{"compound": "polar orthorhombic (Pca21) HfO2 with Ce on 37.5% of the cation sites", "system": "stress-free, one quasi-random Hf20Ce12O64 cell", "method": "HSE06 hybrid DFT", "remark": "the polar phase is strongly distorted; linear only in small fields", "direction-averaged clamped-strain static permittivity": 32.1, "clamped static relative permittivity along a (long axis)": 23.8, "ε22^S (static)": 30.0, "static dielectric tensor component ε33 at fixed strain, with 3 along the polar axis c": 42.6}
{"compound": "quartz (silica)", "space_group": "P3₂21, no. 154", "system": "bismuth atom occupying a silicon lattice site (BiSi), global-minimum configuration found for each charge state", "method": "DD-r2SCAN", "remark": "a doubtful state; not checked against measurements", "P_min (q = -1, EF at VBM), lowest principal value of the elastic dipole tensor Pij (P > 0 for expansion) [eV]": 4.3, "middle principal elastic dipole moment at charge -1, Fermi level at VBM (sign convention: positive expands the crystal) [eV]": 5.2, "maximum principal elastic dipole, charge -1, EF − E_VBM = 0 (positive for expansion) [eV]": 12.9}
{"compound": "clean copper (111) surface", "system": "reaction [C2H3O2]* + HfCl4 → Cl* + [C2H3O2]HfCl3* at a full inhibitor layer of acetic acid (bound by AcOH → C2H3O2* + ½ H2; 6.7 per nm²), 1.48 nm² slab cell, gas phase at 10 Pa", "method": "transition-state theory on r2SCAN+rVV10", "remark": "not checked against measurements; with estimated vibrations", "log10 of the first-order pre-exponential factor for reaction of the adsorbed species in s⁻¹ at 250 °C": 13.1, "log10 of the first-order rate constant for reaction of the adsorbed species, in s⁻¹, at 250 °C": 7.9}
{"compound": "amorphous oxide with a metal composition of In:Ga:Zn = 2:1:3", "system": "Zn atom (bonded to 4 O; 3.66 Å from the defect) at an O vacancy holding one H (charge -1; as H on metal; the missing O was bonded to 1 In, 2 Ga and 1 Zn; nearest metals Ga at 1.3 Å, In at 1.7 Å, Zn at 2.7 Å, Ga at 3.1 Å and Zn at 3.3 Å)", "method": "r2SCAN meta-GGA", "remark": "not checked against measurements; a learned potential made the glass; metals trap two of the electrons, and in HSE06 such forms are almost never as stable as charge +1; without the cell's charged background, about 0.2 eV higher per unit of positive charge; with the core hole its sign may differ", "ΔEB(Zn 1s, initial state) with respect to the pristine-film Zn average [eV]": 0.11, "defect-induced initial-state shift in the Zn 1s binding energy of the same atom [eV]": -0.08}
{"compound": "amorphous oxide with a metal composition of In:Ga:Zn = 4:2:3", "system": "In atom (bonded to 5 O; 2.33 Å from the defect) at interstitial H (charge -1; as a hydroxyl; nearest metals In at 2.3 Å, In at 2.5 Å, Zn at 2.5 Å, In at 2.6 Å and In at 2.8 Å)", "method": "HSE06 on r2SCAN geometries", "remark": "such values missed their lab check, which had only other elements; a learned potential made the glass; metals trap two of the electrons, and in HSE06 such forms are almost never as stable as charge +1; the sign means little, as η is near 1", "¹¹⁵In nuclear quadrupole coupling constant (C_Q) [MHz]": 252}
{"compound": "amorphous InGaZnO4 (cooled at 270 K/ps)", "system": "O atom (bonded to 2 In and 2 Zn; to 2 In and 1 Zn without the defect; 3.38 Å from the defect) at an O vacancy (charge +2; the missing O was bonded to 1 In, 1 Ga and 2 Zn; nearest metals Ga at 2.2 Å, In at 2.4 Å, Zn at 2.7 Å, Zn at 2.9 Å and Ga at 3.3 Å)", "method": "r2SCAN meta-GGA", "remark": "such values missed their lab check; a learned potential made the glass", "¹⁷O quadrupolar coupling constant C_Q [MHz]": 3.22, "EFG tensor asymmetry": 0.26}
{"compound": "oxygen adatom on amorphous Al₂O₃ with a surface OH density of 7.2 per nm²", "system": "coverage 0.90 per nm², reacted: O2H (with OH from the surface, on Al)", "method": "rev-vdW-DF2//r2SCAN+rVV10", "remark": "not checked against measurements; one small patch, and a learned potential made the glass; the surface is metastable, as it has a lower form; other products may be lower", "reaction energy for chemisorption from the gas, with reaction at the surface (negative = exothermic) [eV]": -2.27}
{"compound": "Si–N bond rupture upon H₃PO₄ attack on the silicon nitride model compound Si(NH₂)₂F-NHSiH₃ in aqueous media", "system": "2 additional explicit water molecules, 1 M etchant, associative mechanism", "method": "r2SCAN-D4/SMD//B3LYP-D4", "remark": "this method missed its lab check; in ωB97M-V/SMD it lies below a neighboring minimum, so is no barrier from that side", "Gibbs free energy of the fourth transition state (H transfer) relative to the separated reactants at 25 °C [kJ/mol]": -74.8, "Gibbs free energy of TS5 (H transfer) relative to the separated reactants at 25 °C [kJ/mol]": -77.1}
{"compound": "pristine TiN (100) facet", "system": "C atom (bonded to H and 2 C, and to Ti of the surface; C-C 1.48 Å, C-surface Ti 2.26 Å) of intact adsorbed pyridine, areal coverage of 0.86 per square nanometer", "method": "r2SCAN+rVV10", "bond length d(C-H) [Å]": 1.09, "vertical offset Δz from the highest non-H atom of the pre-adsorption surface [Å]": 2.2}
{"compound": "HfCl₄ adsorbate on NH₂/NH-terminated β-Si₃N₄(101̄0) (4.5 NH₂ nm⁻², 4.5 NH nm⁻²)", "system": "adsorbed without dissociation, 0.76/nm²", "method": "CCSD(T)-corrected RPA+rSE//r2SCAN+rVV10", "remark": "not checked against measurements", "Ead (negative values indicate attraction to the surface) [eV]": -2.15}
{"compound": "splitting of chemisorbed SiF₃I into adsorbed SiF₂I and a fluorine adatom on Si-terminated MoSi₂(112) with the tetragonal structure", "method": "RPBE//rev-vdW-DF2", "remark": "not checked against measurements", "reaction energy for separately adsorbed reactants and products [eV]": -1.04}
{"compound": "isolated neutral As–Pt atom pair", "system": "lowest-energy electronic solution found, classical scattering integral over the repulsive part of the pair potential, energy as ECM", "method": "scalar-relativistic MP2", "remark": "not checked against measurements", "cross section for momentum transfer at an energy of 100 eV [Å²]": 4.71, "cross section for momentum transfer at an energy of 300 eV [Å²]": 3.13, "cross section for momentum transfer at an energy of 1000 eV [Å²]": 1.77, "cross section for momentum transfer at an energy of 3000 eV [Å²]": 0.984}
{"compound": "single F-for-Co substitution 1.9 Å under the mixed Co–Si termination of CoSi₂(110)", "system": "optimized geometry has F off its nominal site", "method": "BEEF-vdW on rescaled rev-vdW-DF2 geometries", "remark": "the same calculation in rev-vdW-DF2 missed its lab check on pure metals; metastable, as the impurity lies over 1 eV lower away from the site", "substitution energy with F referenced to HF(g) − ½ H₂(g) and Co to ferromagnetic bulk Co [eV]": 2.61, "ΔE_seg (this site minus the equivalent site at 3.8 Å depth) [eV]": 0.08}
{"compound": "α-AlF₃, (112̄0) surface", "system": "ligand transfer F* + HCl → Cl* + HF, which hands Cl to a top Al atom (originally bonded to 5 F), periodic surface cell, 1.39 nm² in area", "method": "ωB97M-V//r2SCAN+rVV10", "remark": "not checked against measurements", "ΔE_ads before reaction (negative if bound) [eV]": -0.73, "reaction energy from the separated reactants to the separated products [eV]": 0.24, "reaction energy from the separated reactants to the adsorbed products, before desorption [eV]": -0.95, "desorption energy of the gaseous reaction product [eV]": 1.19}
{"compound": "Ga+Ta co-substituted ZrO₂ with the tetragonal P42/nmc structure (cation-site fractions: 6.25% Ga, 6.25% Ta)", "system": "fully relaxed, single Zr₂₈Ga₂Ta₂O₆₄ SQS", "method": "r2SCAN+rVV10", "effective CN of O": 3.0, "average bond length lav of O [Å]": 2.108}
{"compound": "reaction Rh(cod)Cp(g) + 1/2 CH3CH(CH3)OH(g) → Rh(s) + cod(g) + CpH(g) + 1/2 CH3C(CH3)O(g)", "system": "cod: 1,5-cyclooctadiene", "method": "CCSD(T) with measured sublimation enthalpies", "ΔH(298 K) of reaction [eV]": 0.66}
{"compound": "EtSH adsorbed on Si(111), with one H on each top Si atom", "system": "adsorbed without dissociation, 0.87/nm²", "method": "ωB97M-V//r2SCAN+rVV10", "remark": "not checked against measurements", "Ead (negative values indicate attraction to the surface) [eV]": -0.31}
{"compound": "adsorbate-free Mo(110)", "system": "N atom (bonded to H, C and N, and to Mo of the surface) of intact adsorbed benzotriazole, areal coverage of 0.89 per square nanometer", "method": "RPBE ΔSCF on r2SCAN+rVV10 geometries", "remark": "not checked against measurements", "core-level N 1s binding-energy shift (relative to N bonded to H, C and N in gaseous benzotriazole, after adding the adsorbate-free surface's work function) [eV]": -1.80}
{"compound": "magnesium-substituted bulk Al₀.₇₅Sc₀.₂₅N in the graphite-like hexagonal phase (sheets held planar, 6.25% of cations substituted, compensated by removing 2.08% of the nitrogen)", "system": "fully relaxed, single Al₃₃Sc₁₂Mg₃N₄₇ SQS", "method": "HSE06 on r2SCAN+rVV10 geometries", "remark": "not checked against measurements", "energy relative to the wurtzite-type (B4) structure [meV per formula unit]": 80.9}
{"compound": "hydrogenated amorphous silicon carbonitride (SiCN:H) with 39% H (modelled as Si36N22C28H54)", "system": "reaction Si-N + H2S → Si-SH + H-N of one molecule with one Si-N bond, at one 1.73 Å bond picked as typical, with the attacked Si bonded to 2 N and 2 C, and the leaving N to 1 H and 2 Si at angles of 121° and 123° to the bond, at the transition state", "method": "r2SCAN+rVV10", "remark": "the glass is a bond-switching model; the attacked bond doesn't fully break", "imaginary frequency (rest of the glass fixed) [cm^-1]": 158, "distance between the attacked Si and the leaving N [Å]": 1.88, "internuclear distance r between the attacked silicon and the sulfur of the attacking molecule [Å]": 2.99, "d(S_molecule–H_transferred) [Å]": 2.05, "distance between the leaving N and the transferred H [Å]": 1.06}
{"compound": "lone Pt atom on a substrate-free pristine GaS single layer", "method": "rev-vdW-DF2 on r2SCAN+rVV10 geometries", "remark": "not checked against measurements", "trans-sheet penetration energy barrier measured from the deepest adsorption or binding site [eV]": 2.41}
{"compound": "Ir interstitial in a-Si₃N₄", "system": "EF = Eg/2 above the VBM", "method": "PBEsol on r2SCAN geometries", "remark": "not checked against measurements; a learned potential made the glass; no lower charge was tried; the guest binds to a flaw of the glass in some cells; this method may prefer other sites", "energetically favoured charge state [e]": -1}
{"compound": "the reaction NH* + O* → OH* + N* on Co(0001)", "method": "harmonic transition-state theory on optB88-vdW//rev-vdW-DF2", "remark": "the same calculation in rev-vdW-DF2 missed its lab check on barriers", "log10 of the forward rate constant in site⁻¹ s⁻¹ at 200 °C and unit coverages": -1.1, "log10 of the forward rate constant in site⁻¹ s⁻¹ at 300 °C and unit coverages": 1.4, "log10 of the forward rate constant in site⁻¹ s⁻¹ at 400 °C and unit coverages": 3.1, "lg(k_rev/s⁻¹) at 300 °C, site-normalised, unit coverages": 4.4}
{"compound": "tungsten on Si sites in the tetragonal WSi₂(110) / Ti-terminated TiN(111) coincidence interface", "system": "antisite coverage of 1 per 0.71 nm², lattice matching 4:9 (surface cells), θ = 0.2°, ε(TiN) = 1.2%, 0.4%", "method": "r2SCAN meta-GGA", "remark": "not checked against measurements; an idealized interface, with no sites tried inside the TiN; the conductor would break within itself first", "surface segregation energy E_seg^surf relative to the antisite in bulk WSi₂, antisite on the WSi₂ fracture surface (negative if bound) [eV]": -3.50}
{"compound": "gas-phase dissociation NiPr2 → NiPr + iPr", "system": "parent molecule: diisopropylaminyl radical", "method": "r2SCAN-D4//ωB97X-D3(BJ)", "remark": "not checked against measurements", "bond dissociation energy D_0 [eV]": 2.84}
{"compound": "amorphous oxide with a metal composition of In:Ga:Zn = 1:3:6", "system": "Ga atom (neighbours O at 1.82, 1.84, 1.85 and 1.89 Å; nearest metal Zn at 2.85 Å; 2.38 Å from the defect) at interstitial H (charge +1; as a hydroxyl; nearest metals Ga at 2.4 Å, Zn at 2.4 Å, Ga at 2.6 Å, In at 2.9 Å and Ga at 3.1 Å)", "method": "HSE06 ΔSCF on r2SCAN geometries", "remark": "not checked against measurements; a learned potential made the glass; without the cell's charged background, about 0.2 eV higher per unit of positive charge", "ΔEB(Ga 2p) with respect to the pristine-film Ga average [eV]": 0.04}
{"compound": "gas-phase reaction SiI3CH2CHCH2 → CH2CHCH2 + SiI3", "method": "ωB97M(2)//PBE0-D3(BJ)", "remark": "not checked against measurements", "ΔH_298K of reaction [kJ/mol]": 297.9}
{"compound": "hydroxylated monoclinic HfO2(-111), with 2.3 terminal OH, 2.3 bridging OH and 2.3 H2O per nm²", "system": "reaction O-H* + SiMe3(NMe2) → O-SiMe3* + HNMe2 (first ligand exchange), simulation box cross-sectional area: 1.31 nm2", "method": "r2SCAN+rVV10", "remark": "charges from the smooth valence density", "Bader atomic charge on the reacting O centre at the saddle point [e]": -1.36, "Bader atomic charge on the reacting H centre at the saddle point [e]": 0.55, "Bader atomic charge on the reacting Si centre at the saddle point [e]": 2.82, "Bader atomic charge on the reacting N centre at the saddle point [e]": -1.39}
{"compound": "gaseous Si(NMe2)3(NEt2)", "method": "PBE0-D3(BJ)", "magnitude of the dipole moment [D]": 0.12, "orbital energy of the HOMO [eV]": -5.83, "computed frontier orbital energy gap [eV]": 5.58, "zero-point vibrational energy [kJ/mol]": 1022.6, "standard absolute molar entropy, 298 K [J/(mol K)]": 619, "harmonic wavenumber of the strongest infrared band [cm^-1]": 2971}
{"compound": "dissociation of adsorbed CH₃NH₂ to adsorbed CH₃NH and H on Sc/Si-terminated ScSi(010) (unit cell with c < a < b)", "method": "harmonic transition-state theory on rev-vdW-DF2", "remark": "this method missed its lab check on barriers", "lg(k_rev/s⁻¹) at 300 °C, site-normalised, unit coverages": -0.7, "log10 of the probability of reaction per surface impingement from the gas at 300 °C": -1.1}
{"compound": "sinoite (disilicon dinitride oxide)", "system": "carbon atom occupying a nitrogen lattice site (CN), global-minimum configuration found for each charge state", "method": "HSEsol", "remark": "not checked against measurements", "relaxation volume ΔV_rel of the 0 charge state [Å³]": 4.8}
{"compound": "(CH3)2NNH2 adsorbed on Ru(0001) precovered with 1.3 dmbd per nm²", "system": "1.59 nm² cell, dmbd: 2,3-dimethylbutadiene", "method": "rev-vdW-DF2", "shortest N-Ru distance (adsorbate N, surface Ru) [Å]": 2.19, "adsorbate C–N bond length [Å]": 1.48, "length of the N–N bond in the adsorbed state [Å]": 1.49}